DFT results

Task: estimate the PBEsol on rescaled r2SCAN geometries result for Cl in an interstitial position (Cl_i) in Ni3Si (Pm-3m) (most stable site, Cl taken from HCl with release of H2) (remark: not checked against measurements; the small cell strains the interstitial, raising its energy).
Answer: solution energy (without zero-point energy) 7.13 eV and solution energy (with zero-point energy from r2SCAN) 7.16 eV

Q: What does optB86b-vdW on r2SCAN geometries give for Sc at the Nb position (Sc_Nb) in NbSi2 (P6_222) (remark: not checked against measurements)?
A: The solution energy (against bulk Sc and bulk Nb) is 0.32 eV.

Task: estimate the RPBE on rescaled r2SCAN geometries result for O at a vacancy trap on the C sublattice of ZrC (Fm-3m) (O next to 6 Zr, including the vacancy's formation, O taken from O2 gas, removed C referred to the pure element) (remark: not checked against measurements).
Answer: solution energy (without zero-point energy) -3.98 eV and solution energy (with zero-point energy from r2SCAN) -3.96 eV

Task: estimate the DFT-r2SCAN result for an extra Ta atom in amorphous Ni50Ta50 (relaxed from the largest voids, mean over sites) (remark: not checked against measurements; a learned potential made the glass).
Answer: solution energy (against bulk Ta) 1.22 eV

Q: What does rev-vdW-DF2 on r2SCAN+rVV10 geometries give for one N2 molecule in Ta3N5 with an amorphous structure (at one cell's lowest site, centred 2.73 Å from the nearest atom of the undisturbed glass, closest contact N to Ta 2.56 Å) (remark: not checked against measurements; a learned potential made the glass; for the intact gas, which may also react with the glass)?
A: The solution energy (from the free gas, negative if bound) is -0.04 eV.

Task: estimate the optB86b-vdW on r2SCAN geometries result for interstitial Re in HfC (Fm-3m) (remark: not checked against measurements).
Answer: solution energy (against bulk Re) 10.01 eV

Task: estimate the optB86b-vdW on r2SCAN geometries result for Cr at the Al position (Cr_Al) in TiAlN2 (I4_1/amd) (an ordered alloy) (remark: not checked against measurements).
Answer: solution energy (against bulk Cr and bulk Al) 0.90 eV

Q: What does RPBE on rescaled r2SCAN geometries give for He at a vacancy trap on the Al sublattice of Mo3Al (Pm-3n) (He next to 12 Mo, including the vacancy's formation, He taken from He gas, removed Al referred to the pure element) (remark: not checked against measurements)?
A: The solution energy (without zero-point energy) is 5.95 eV and the solution energy (with zero-point energy from r2SCAN) is 6.01 eV.

Q: What does RPBE on r2SCAN geometries give for In at the Al position (In_Al) in RuAl (Pm-3m) (remark: not checked against measurements)?
A: The solution energy (against bulk In and bulk Al) is 2.12 eV.

Task: estimate the PBEsol on r2SCAN geometries result for W on Al's site in NbAl3 (I4/mmm) (the lowest of the inequivalent sites, rich limits set by the pure elements or spontaneous vacancies, ignoring other compounds) (remark: not checked against measurements).
Answer: solution energy (Nb-rich, W from bulk W) 1.74 eV and solution energy (Al-rich, W from bulk W) 2.31 eV

Task: estimate the DFT-r2SCAN result for In at the Ti position (In_Ti) in TiB2 (P6/mmm) (remark: not checked against measurements; may not be converged with the cell's size).
Answer: solution energy (against bulk In and bulk Ti) 6.91 eV

Task: estimate the DFT-r2SCAN result for Cd at the N position (Cd_N) in ZrN (Fm-3m) (rich limits set by the pure elements or spontaneous vacancies, ignoring other compounds) (remark: not checked against measurements).
Answer: solution energy (Zr-rich, Cd from bulk Cd) 6.38 eV and solution energy (N-rich, Cd from bulk Cd) 8.60 eV